[HSE03] ThGeO4 (thorium orthogermanate) (space group I41/a, #88), biaxial ε_∥ = +0.75%, (001) plane: calculated lowest direct bandgap = 5.761 eV
[GGA-PBEsol] Au3In5Sn3Sb (space group Amm2), -0.75% biaxial strain in the (001) plane: calculated band-gap energy = 0.00 eV